DFT results

LaMg2Ni2 in I4/mmm was studied in r2SCAN, where its ħω_p (intraband, unscreened) equals 4.49 eV, its smallest principal value of unscreened ħω_p equals 4.42 eV, its lowest bulk plasmon energy equals 11.63 eV, its localised surface plasmon Q factor (−ε_1/ε_2) for 633 nm light equals 0.34, its opaque-surface solar absorptance α_sol equals 34 % and its T_vis of a 10 nm film equals 23 %.